compound, space group, system, theory, average electron effective mass [m_e]
WSe2 (tungsten diselenide), -, two-dimensional structure, GFN1-xTB (tight binding), 0.47
Sb2Te3 (antimony telluride), -, "two-dimensional structure, under an in-plane biaxial strain of +1.5%", DFT (PBEsol), 0.09
strontium hafnium titanium oxide Sr3Hf2TiO9, "P4/mmm, tetragonal", -, DFT (PBEsol), 0.67
GaAlSb2, Cm, +3.6% uniaxial strain along [100], DFT (PBE), 0.04